First-principles data

1. hexagonal BN, Al_B-C_B pair, at the measured lattice, charge +1, C1 symmetry: HSE ⟨d(C–N)⟩ over 2 N neighbors of the defect C 1.347 Å